Within r²SCAN, a dilute As solute in LaAlGe [I41md] (remark: it replaces Ge; with a chemical potential of -1.18 eV for the replaced atom) is found to have a solution energy E_sol (elemental solute reference) of -1.39 eV.

Within r²SCAN, dilute oxygen replacing carbon in hexagonal Al3Hf3C5 [P63/mmc] (remark: with a chemical potential of -0.57 eV for the replaced atom) is found to have a solution energy E_sol (elemental solute reference) of -3.68 eV.